Computed values

When tetragonal SmCoSi (samarium cobalt silicide) (space group P4/nmm) is calculated with r²SCAN, the mean atomic volume is 18.4 Å³/atom.
We ran r²SCAN on hexagonal Hf$_{2}$CdN (hafnium cadmium nitride) (space group P6$_{3}$/mmc) and found that its mean atomic volume is 16.8 Å³/atom.